rhombohedral Mo2W2Cr9 (R3m) was studied in HSE06 hybrid DFT, where its E_form equals 0.91 eV atom⁻¹.
Within HSE03, the (110) surface of rhombohedral NiGaO3 (R-3) (8.0 Å thick layer) is found to have a net spin moment of 0.20 μ_B/atom.
The point defect V_{Cu}^{0} in tetragonal YCu4Zn2 (I4/mmm) (28 atoms per supercell, pure elements as reference) was studied in r2SCAN meta-GGA, where its defect formation energy equals 0.79 eV.
The point defect V_{Hg}^{0} in tetragonal CdHgZn2S4 (I-4) (32 atoms per supercell, pure elements as reference) was studied in r2SCAN meta-GGA, where its defect formation energy equals 3.03 eV.
Within HISS, the (010) surface of triclinic AuGaTe3 (P-1) (12.8 Å thick layer) is found to have an ionization potential (IP) of 5.03 eV.
The point defect N_{i}^{0} in orthorhombic TaMo4N5 (Amm2) (50-site supercell) was studied in vdW-DF3-opt2, where its N(E) within ~0.4 eV of E_F equals 0.474 states/eV per atom.
The (10-10) surface of hexagonal Hf6Si2P (P-62m) (18.6 Å thick layer) was studied in HSE06 hybrid DFT, where its E_vac − E_F equals 3.93 eV.
Within HSE06 hybrid DFT, orthorhombic BaSO4 (Pnma) is found to have a calculated largest gap near E_F of 8.117 eV and a calculated HOMO-LUMO gap of 8.117 eV.
Mn substituting for Ti in tetragonal PbTiO3 (P4mm) (1 in 8) was studied in DFT (PBEsol), where its total magnetization of the cell equals 3 μ_B and its maximum spin magnetic moment on a single atom equals 2.329 μ_B.
LaIr2PdAl4 (R-3m) was studied in r2SCAN meta-GGA, where its E_form equals -0.87 eV atom⁻¹.
A (001) slab of MoIr2 (~11 Å thick ({0001} of the parent hexagonal lattice), outermost Ir replaced by Co) was studied in DFT (PBEsol), where its E_vac − E_F equals 4.64 eV.
The (001) surface of tetragonal Cs2VF4 (I4/mmm) (7.3 Å thick layer) was studied in HSE06 hybrid DFT (remark: not the ground state), where its average nearest-neighbor distance equals 2.369 angstrom, its slab thickness between the outermost nuclei equals 4.412 angstrom and its shortest interatomic distance d_min equals 2.073 angstrom.
Within vdW-DF3-opt1, the (11-20) surface of TiNb2Ru3 (P-3m1) (8.8 Å film) (remark: doubtful: it includes the strain energy of another functional's geometry) is found to have an E_surf of 2.28 J m-2.
The point defect N_{i}^{0} in hexagonal Ca3AsP2 (P-62m) (36 atoms per supercell, pure elements as reference) was studied in DFT (PBEsol), where its defect formation energy equals 0.22 eV.
Within PBEsol+D3(BJ), a 2D form of monoclinic BiSb5SeTe8 (Cm) (1 monolayer) (remark: doubtful) is found to have an E_vac − E_CBM of 4.37 eV.
Within r2SCAN meta-GGA, monoclinic FeMnPtPd2Ni3 (Pm) is found to have a K_0 of 184 GPa.
Cu4Ge2Te5Se (P1) was studied in DFT (PBEsol), where its V/N equals 25.3 A^3/atom.
Within mBEEF, the point defect Sb_{Sn} (site 3 of 3) in trigonal TiSn3S6Se2 (P3m1) (1 in every 12 substituted) (remark: doubtful: the moment doesn't fit the electron count, so bands are partly filled on this k-mesh) is found to have a total magnetization of the cell of 0.774 μ_B and a maximum spin magnetic moment on a single atom of 0.107 μ_B.
Within HSE06 hybrid DFT, Ge substituting for Si (site 2 of 2) in LuSi2NbO8 (I-4) (1 in 8) is found to have a calculated largest gap near E_F of 4.213 eV and a calculated HOMO-LUMO gap of 4.213 eV.
Within AM05, RhPt4 (R-3m) (remark: doubtful: it includes the strain energy of another functional's geometry) is found to have an E_form of 0.01 eV atom⁻¹.
The point defect Mn_{Mo} in cubic V2MoCr (Fm-3m) (1 in every 8 substituted) was studied in DFT (PBEsol), where its energy of substitution equals -0.42 eV.
orthorhombic ZnCPN (Fdd2) was studied in PET-OMAD-S (machine-learned potential), where its E_form equals 0.25 eV atom⁻¹.
Within r2SCAN+rVV10, the (100) surface of orthorhombic Rh2Si (Pnma) (10.7 Å thick layer) is found to have a N(E) within ~0.2 eV of E_F of 0.731 states/eV per atom.
The point defect Ge_{Al} in tetragonal PdNi4AlP (P4/mmm) (1 in every 4 substituted) was studied in DFT (PBEsol), where its energy of substitution equals 1.05 eV.